Calculations on oxygen vacancy (V_O) in low-density amorphous InGaZnO<sub>4</sub> (ρ = 5.24 g/cm³) (168-atom sample no. 6) with HSE06 (relaxed in HSE06) (remark: a learned potential made the glass; not checked against measurements; corrected for the glass's own relaxation) yield an activation energy for long-range migration out of the deepest trap site, charge +2 of 1.85 eV.